DFT-r2SCAN predicts that Ga4AsP3 [P-43m] has a conduction band edge slope dE_c/dT at 300 K with fixed lattice parameters of -0.22 meV/K, a fixed-lattice zero-point renormalisation of the conduction band edge of -35 meV and a conduction band edge shift at 300 K (fixed lattice) of -81 meV.
DFT-r2SCAN predicts that Sr6YAl(BO3)6 [R-3] has a conduction band edge slope dE_c/dT at 300 K with fixed lattice parameters of -0.55 meV/K, a fixed-lattice zero-point renormalisation of the conduction band edge of -275 meV and a conduction band edge shift at 300 K (fixed lattice) of -369 meV.
DFT-r2SCAN predicts that post-perovskite SnCaO3 has a temperature derivative of the valence band maximum energy at 300 K without thermal expansion of 0.52 meV/K, a zero-point renormalization of the valence band maximum at fixed lattice parameters of 345 meV and a phonon-induced shift of the valence band top at T = 300 K in a fixed cell of 428 meV.
DFT-r2SCAN predicts that PdNdKO3 [#12] has a conduction band edge slope dE_c/dT at 300 K with fixed lattice parameters of -0.15 meV/K, a fixed-lattice zero-point renormalisation of the conduction band edge of -125 meV and a conduction band edge shift at 300 K (fixed lattice) of -148 meV.
DFT-r2SCAN predicts that Ga4SiO8 [#12] has a temperature derivative of the valence band maximum energy at 300 K without thermal expansion of 0.36 meV/K, a zero-point renormalization of the valence band maximum at fixed lattice parameters of 426 meV and a phonon-induced shift of the valence band top at T = 300 K in a fixed cell of 481 meV.
DFT-r2SCAN gives VOF3 [#14] a conduction band edge slope dE_c/dT at 300 K with fixed lattice parameters of -0.58 meV/K, a fixed-lattice zero-point renormalisation of the conduction band edge of -508 meV and a conduction band edge shift at 300 K (fixed lattice) of -639 meV.
DFT-r2SCAN predicts that ferroelectric TaLiO3 [#161] has a conduction band edge slope dE_c/dT at 300 K with fixed lattice parameters of -0.31 meV/K, a fixed-lattice zero-point renormalisation of the conduction band edge of -262 meV and a conduction band edge shift at 300 K (fixed lattice) of -312 meV.
DFT-r2SCAN gives Si a temperature derivative of the valence band maximum energy at 300 K without thermal expansion of 0.13 meV/K, a zero-point renormalization of the valence band maximum at fixed lattice parameters of 37 meV and a phonon-induced shift of the valence band top at T = 300 K in a fixed cell of 60 meV.